DFT results

## monoclinic LaZr3Si4 [Pm]
PET-MAD-S 1.6 (machine-learned potential) results
atomic volume: 19.5 Å³/atom

## tetragonal PbClBr [P4/nmm]
HSE06@PBE results
calculated Eg^dir: 3.852 eV